compound & space group & case & method & result \\
\hline
ceria (CeO₂) & Fm-3m, #225 & platinum on the cerium site (Pt_Ce) & r2SCAN & nearest-neighbour Pt–O distance, charge state 0 2.07 Å; distance of the Pt atom from the lattice site, charge 0 0.00 Å; nearest-neighbour Pt–O distance, charge state -2 1.99 Å; distance of the Pt atom from the lattice site, charge -2 1.24 Å \\
ferroelectric LiNbO₃ & - & platinum on the niobium site (Pt_Nb) & r2SCAN & nearest-neighbour Pt–O distance, charge state +5 1.86 Å; distance of the Pt atom from the lattice site, charge +5 0.16 Å; nearest-neighbour Pt–O distance, charge state +4 1.88 Å; distance of the Pt atom from the lattice site, charge +4 0.18 Å; nearest-neighbour Pt–O distance, charge state +3 1.87 Å; distance of the Pt atom from the lattice site, charge +3 0.17 Å \\